Calculated properties

formula & symmetry & system & method & remark & result \\
\hline
water-induced phosphorus–oxygen bond rupture in a cluster model of P2O5–SiO2 glass, PO(OH)$_{2}$-OPO(OH)$_{2}$, in aqueous media & - & 3 further explicit waters, in pure water, direct path with no adduct & r²SCAN-D4/SMD//B3LYP-D4 & this method missed its lab check & G(reactant complex) − G(separated reactants) at 25 °C -52.9 kJ mol⁻¹; Gibbs free energy of the transition state (P–O formation, P–O cleavage and 3 H transfers) relative to the separated reactants at 25 °C 49.8 kJ mol⁻¹; free energy of the product complex with respect to the isolated reactants at 25 °C -78.8 kJ mol⁻¹ \\
Si(100)-(2×1) with one OH and one H on each dimer, all OH on the same side of the dimer row & - & etch step (*Si)2(*SiH)Si(OH) + HF(g) + H2O(g) → (*Si)2(*SiH)SiF + H2O(g) + H2O(g) (HF replacing OH, with H2O as the proton's relay), 1.18 nm² cell & RPBE//r²SCAN+rVV10 & r2SCAN+rVV10 missed its lab check on barriers; a higher saddle may lie on the way & energy barrier from the adsorbed state 0.92 eV; E$_{TS}$ − E$_{separated}$ reactants 0.21 eV; reverse barrier from the adsorbed products 0.70 eV; effective activation energy E$_{a}$,eff (largest uphill climb from any state to a later one, desorption included) 0.92 eV \\
the reaction Al(N(CH3)2)2(CH3)* → Al(N(CH3)2)(CH3)* + N(CH3)2* on Al-terminated Al3Ta(110) & - & - & optB88-vdW//rev-vdW-DF2 & this method puts whole depositions too far uphill & Δ$_{r}$E for separately adsorbed species 0.34 eV \\
bare Cu(111) & - & reaction SiH3(nBu) → SiH2(nBu)* + H* (SiH3(nBu) = butylsilane), 0.88 nm² cell & RPBE//r²SCAN+rVV10 & not checked against measurements & energy change from isolated reactants to adsorbed products, surface annealed 0.28 eV \\
hexagonal Ru (ruthenium) & P6$_{3}$/mmc & V_Ru at the maximum of the generalized stacking fault energy curve for 1/3[$\bar{1}$2$\bar{1}$0] slip on (10$\bar{1}$0) & PBEsol on r²SCAN geometries & not checked against measurements & E$_{seg}$ at the site nearest the fault plane, negative for binding -0.379 eV; minimum segregation energy among sites near the fault, negative if attractive -0.577 eV \\
aqueous Si(OSiH$_{3}$)(OH)$_{2}$-OSiH$_{3}$ + HCl reaction (Si–O cleavage, SiO$_{2}$ cluster model) & - & 3 further explicit waters, etchant at 1 mol/L, its parts already together, associative path & PBE0-D3(BJ)/SMD//B3LYP-D4 & this method missed its lab check; the change with temperature is unreliable & per-bond log10 TST rate (rate in s⁻¹) for 1 M preassociated etchant at T = 80 °C -2.4 \\
lone rhodium adatom at a B step on Rh(111) whose edge has germanium in every second site & - & - & transition-state theory on r²SCAN+rVV10 with PBEsol's prefactor & this method missed its lab check on barriers; the adatom is metastable, as it's lower once it enters or rearranges the surface; the slab's magnetism may be an artefact; the added element's arrangement is assumed & edge-diffusion jump rate per path along the base of the step at 25 °C 0.78 s⁻¹; edge-diffusion jump rate per path along the base of the step at 100 °C 240 s⁻¹; edge-diffusion jump rate per path along the base of the step at 250 °C 170000 s⁻¹; edge-diffusion jump rate per path along the base of the step at 400 °C 6.5e+06 s⁻¹ \\
gas-phase DEA reaction OsO$_{3}$F + e⁻ → OsO$_{2}$F⁻ + O & - & - & PBE0-D3(BJ)//ωB97X-D3(BJ) & not checked against measurements & thermochemical onset at 0 K 1.35 eV \\
O substituting for Te in free-standing monolayer 2H-MoTe$_{2}$ & - & - & r²SCAN+rVV10 & - & q at E$_{F}$ = E$_{VBM}$ + E$_{g}$/2 0.00 e \\
O vacancy decorated with H and F near the interface of amorphous Al$_{2}$O$_{3}$ on amorphous InGaZnO$_{4}$ & - & 0.6 Å into the amorphous Al2O3 from interface 1 & r2SCAN meta-GGA & one site in one model; this method missed its lab check & O–H bond length in charge state +2 0.972 Å; harmonic O-H stretch wavenumber, charge state +2 3513 1/cm; anharmonic O–H stretch-mode frequency at charge state +2 3268 1/cm; O-D stretch frequency in the harmonic approximation, charge state +2 2557 1/cm; anharmonic O-D stretching frequency, charge state +2 2427 1/cm \\
gaseous Ir(MeCp)(C2H4) & - & name: (ethylene)(methylcyclopentadienyl)iridium & binary-encounter-Bethe (BEB) theory on Hartree-Fock orbitals with an ωB97M-V threshold & not checked against measurements; Hartree-Fock's electronic state may differ from DFT's & Maxwellian electron-impact ionization rate coefficient at T$_{e}$ = 2 eV 1.4e-15 m³/s; Maxwellian electron-impact ionization rate coefficient at T$_{e}$ = 3 eV 8e-15 m³/s; Maxwellian electron-impact ionization rate coefficient at T$_{e}$ = 5 eV 4.1e-14 m³/s; Maxwellian electron-impact ionization rate coefficient at T$_{e}$ = 10 eV 1.9e-13 m³/s \\
gas-phase electron–TeCl(NCO) collision process yielding the Te(NCO)⁺ fragment ion, a neutral Cl atom and 2 free electrons & - & - & CCSD(T)//ωB97X-D3(BJ) & not checked against measurements & thermochemical onset at 0 K 11.27 eV \\